Li3Ti2VO6 [C2/m] | DFT (r2SCAN) | volume 9.0 Å³ per atom